Calculated properties

Formula	Symmetry	System	experiment	Theory	Remark	Result
rutile MgF2	P42/mnm	ε_biax = +0.8% in the (001) plane	unstrained MgF2 (rutile, P42/mnm): electronic permittivity 1.91	PBE+D3	-	average high-frequency dielectric constant 2.001
zinc-blende BP	-	-	electronic permittivity 8.2 (zinc-blende), refractive index 3.3 (at 496 nm, 298 K, Brewster angle)	LDA	-	average high-frequency dielectric constant 9.192; zero-frequency electronic refractive index (directional average) 3.032; optical birefringence (extraordinary minus ordinary) 0.000
Cu2InGaO4	C2/m	-	-	PBEsol	doubtful	average high-frequency dielectric constant 5.766; zero-frequency electronic refractive index (directional average) 2.401
As1 Ga2 P1	P3m1	-	-	PBE	doubtful	average high-frequency dielectric constant 12.19